surface reaction SiH2F_ads → SiHF_ads + H_ads on Ti5Si3(0001), Si/Ti termination by harmonic transition-state theory on RPBE//rev-vdW-DF2 (remark: the program warned about an electronic state; its magnetic state may differ from rev-vdW-DF2's) → common logarithm of the rate constant of the back reaction in s⁻¹ per site, at 300 °C and unit coverages 2.3
the reaction AlHI* → AlH* + I* on Mo(110) by harmonic transition-state theory on RPBE//rev-vdW-DF2 → common logarithm of the rate constant of the back reaction in s⁻¹ per site, at 300 °C and unit coverages 8.8
the reaction HCl* → Cl* + H* on Si-terminated tetragonal MoSi2(112) precovered with 14.5 O per nm², 1.24 nm² cell by harmonic transition-state theory on r2SCAN+rVV10//rev-vdW-DF2 (remark: the same calculation in rev-vdW-DF2 missed its lab check on clean surfaces' barriers; the surface itself rearranges; the layer rearranges into a higher form than its reference, and a lower one may exist; the layer has a lower arrangement that the search missed; may include a further rebuilding of the surface) → common logarithm of the rate constant of the back reaction in s⁻¹ per site, at 300 °C and unit coverages -5.7
the reaction MoO2(NH)Cl2* + H* → MoO2(NH)Cl* + HCl* on Mo/N-terminated β-Mo2N(001) by harmonic transition-state theory on optB88-vdW//rev-vdW-DF2 (remark: the same calculation in rev-vdW-DF2 missed its lab check on barriers; the program warned about an electronic state; only an estimate, as no saddle converged) → common logarithm of the rate constant of the back reaction in s⁻¹ per site, at 300 °C and unit coverages 2.5
dissociation step *Al(CH2CHCH2)(CH3)2 → *Al(CH2CHCH2)(CH3) + *CH3 on the (110) facet of CoAl terminated by both Al and Co by harmonic transition-state theory on r2SCAN+rVV10//rev-vdW-DF2 (remark: the same calculation in rev-vdW-DF2 missed its lab check on barriers; the path may not begin at the reactant's pose; the slab's lower magnetic state isn't used) → common logarithm of the rate constant of the back reaction in s⁻¹ per site, at 300 °C and unit coverages 4.5, log10 of the fraction of gas-phase collisions with the surface that lead to reaction at 300 °C 0.0
the reaction Si2* → 2 Si* on Ni/Si-terminated NiSi(111) by harmonic transition-state theory on rev-vdW-DF2 (remark: this method missed its lab check on barriers; the barrier may be far too high, as the path may not begin at the reactant's lowest pose) → common logarithm of the rate constant of the back reaction in s⁻¹ per site, at 300 °C and unit coverages 2.5
elementary step *H2O + *O → 2 *OH on the Si-terminated (10-12) surface of TaSi2 by harmonic transition-state theory on optB88-vdW//rev-vdW-DF2 (remark: the same calculation in rev-vdW-DF2 missed its lab check on barriers) → common logarithm of the rate constant of the back reaction in s⁻¹ per site, at 300 °C and unit coverages 9.7
SiH2F(ads) → SiHF(ads) + H(ads) on the W(110) surface by harmonic transition-state theory on optB88-vdW//rev-vdW-DF2 (remark: the same calculation in rev-vdW-DF2 missed its lab check on barriers) → common logarithm of the rate constant of the back reaction in s⁻¹ per site, at 300 °C and unit coverages 9.3
reaction Al(CH3)3Cl* + TiCpCl2* → Ti(CH3)CpCl2* + Al(CH3)2Cl* on Al-terminated γ-TiAl(110) by harmonic transition-state theory on rev-vdW-DF2 (remark: this method missed its lab check on barriers; only an estimate, as no saddle converged) → common logarithm of the rate constant of the back reaction in s⁻¹ per site, at 300 °C and unit coverages 2.3
surface reaction SiBrI_ads → SiI_ads + Br_ads on C54-type TiSi2(131) terminated by both Si and Ti atoms (axis convention a < b < c) by harmonic transition-state theory on RPBE//rev-vdW-DF2 (remark: the surface itself rearranges; a lower minimum than the products' lies just after the saddle; the barrier may be far too high, as the path may not begin at the reactant's lowest pose; the saddle is mainly another motion than the bond's breaking) → common logarithm of the rate constant of the back reaction in s⁻¹ per site, at 300 °C and unit coverages 7.5
SiCl3OC(CH3)(CHC(CH3)(O))(a) fragmentation to acac(a) + SiCl3(a) on (111)-oriented CoSi2 with a terminating layer of Si, acac: acetylacetonate by harmonic transition-state theory on r2SCAN+rVV10//rev-vdW-DF2 (remark: the same calculation in rev-vdW-DF2 missed its lab check on barriers; DFT didn't follow the whole path) → common logarithm of the rate constant of the back reaction in s⁻¹ per site, at 300 °C and unit coverages -6.8, log10 of the fraction of gas-phase collisions with the surface that lead to reaction at 300 °C -7.7
the reaction AlH(N(CH3)3)* → AlH* + N(CH3)3* on Ir(111) by harmonic transition-state theory on optB88-vdW//rev-vdW-DF2 (remark: the same calculation in rev-vdW-DF2 missed its lab check on barriers; the barrier may be far too high, as the path may not begin at the reactant's lowest pose) → common logarithm of the rate constant of the back reaction in s⁻¹ per site, at 300 °C and unit coverages 6.7
the reaction RuOF4* + Al* → RuOF3* + AlF* on Ru(0001) by harmonic transition-state theory on rev-vdW-DF2 (remark: this method missed its lab check on barriers; further bonds break past the saddle) → common logarithm of the rate constant of the back reaction in s⁻¹ per site, at 300 °C and unit coverages -6.1
elementary step AlH(CH3)2Cl* + TaCl4* → Al(CH3)2Cl* + TaHCl4* on Al-terminated Al3Ta(110) by harmonic transition-state theory on RPBE//rev-vdW-DF2 (remark: the barrier may be too low, as DFT didn't follow the whole path; a much lower path may exist) → common logarithm of the rate constant of the back reaction in s⁻¹ per site, at 300 °C and unit coverages -0.7
the reaction BN* → B* + N* on Al/Sc-terminated Al3Sc(111) by harmonic transition-state theory on RPBE//rev-vdW-DF2 (remark: the surface itself rearranges; an adsorbed atom has sunk below the surface) → common logarithm of the rate constant of the back reaction in s⁻¹ per site, at 300 °C and unit coverages 7.0
the reaction SiH2(CH3)2* → SiH2CH3* + CH3* on Co(0001) by harmonic transition-state theory on RPBE//rev-vdW-DF2 (remark: the path may rise further; it probably has a faster way to split; only an estimate, as no saddle converged; further bonds break past the saddle) → common logarithm of the rate constant of the back reaction in s⁻¹ per site, at 300 °C and unit coverages 4.6, log10 of the fraction of gas-phase collisions with the surface that lead to reaction at 300 °C -7.1
reaction Al(N(CH3)2)Cl* → AlCl* + N(CH3)2* on Al-terminated θ-CuAl2(001) by harmonic transition-state theory on optB88-vdW//rev-vdW-DF2 (remark: the same calculation in rev-vdW-DF2 missed its lab check on barriers; the surface itself rearranges; a lower minimum than the products' lies just after the saddle) → common logarithm of the rate constant of the back reaction in s⁻¹ per site, at 300 °C and unit coverages 11.2
B2(a) → 2 B(a) step on an Al3Ti(110) slab with Al termination by harmonic transition-state theory on optB88-vdW//rev-vdW-DF2 (remark: the same calculation in rev-vdW-DF2 missed its lab check on barriers; the surface itself rearranges; the saddle has no imaginary mode on a rigid slab; a lower path, on which other bonds change too, may exist) → common logarithm of the rate constant of the back reaction in s⁻¹ per site, at 300 °C and unit coverages 9.1
Al(CH3)3Cl* + Rh(PF3)2* → Rh(CH3)(PF3)2* + Al(CH3)2Cl* on Rh(111) by harmonic transition-state theory on rev-vdW-DF2 (remark: this method missed its lab check on barriers; a lower path, on which other bonds change too, may exist; only an estimate, as no saddle converged) → common logarithm of the rate constant of the back reaction in s⁻¹ per site, at 300 °C and unit coverages -1.6